{"compound": "alpha-Ta2C", "space_group": "P-3m1", "method": "DFT (r2SCAN)", "energy of the highest-frequency phonon mode [meV]": 85}
{"compound": "Sc3GeSe2", "space_group": "Immm, no. 71", "method": "DFT (r2SCAN)", "energy of the highest-frequency phonon mode [meV]": 32}
{"compound": "Y3Cu4Ge4", "space_group": "Immm, no. 71", "method": "DFT (r2SCAN)", "energy of the highest-frequency phonon mode [meV]": 31}
{"compound": "Mg3RhAu2In3", "space_group": "P-62m, no. 189", "method": "DFT (r2SCAN)", "energy of the highest-frequency phonon mode [meV]": 29}